First-principles data

[HSE06 hybrid DFT] W5Ag (Cmmm), (010) surface, 13.9 Å film: work function = 4.30 eV
[vdW-DF2] Hf₅Se₆Te₄ (Cm), 2D form, 2 layers: work function = 5.15 eV
[MS0] NbW2Mo (Immm), (010) surface, 9.0 Å film: work function = 4.57 eV
[r2SCAN meta-GGA] Mg₃MoN₃(001) (Cmcm), 6.7 Å film: work function = 3.40 eV
[HSE06 hybrid DFT] Zr₂O(001) (Pnnm), 9.6 Å film: work function = 3.11 eV
[r2SCAN meta-GGA] TaW₃(010) (Immm), 6.7 Å film: work function = 4.87 eV
[SOGGA] FeNi₅(101) (P4/mmm), 11.9 Å film: work function = 4.66 eV
[r2SCAN meta-GGA] VNi₂Te₃ (P2₁/m), 2D form, 1 layer: work function = 4.69 eV
[r2SCAN+D3(BJ)] NbWSnS₆ (Cm), 2D form, 2 layers: work function = 5.88 eV
[HSE06 hybrid DFT] SrMnRhGe₂(100) (I4̄m2), 8.2 Å film: work function = 3.61 eV
[r2SCAN+SOC] Rh₆Al₂B(111) (Fm3̄m), 18.0 Å film: work function = 4.88 eV
[r2SCAN meta-GGA] Ag₂CuInSe₄(100) (I4̄2m), 14.2 Å film: work function = 5.61 eV
[DFT (PBEsol)] Cu₂Al₅(110) (I4/mmm), 9.9 Å film: work function = 4.48 eV
[r2SCAN+rVV10] CoPt₄Ni(101) (P4/mmm), 10.5 Å film: work function = 4.98 eV
[HSE06 hybrid DFT] YSc2N (R-3m), (11-20) surface, 4.9 Å film: work function = 3.16 eV
[mBEEF] MgNi₂Al(110) (P4/mmm), 6.1 Å film: work function = 4.47 eV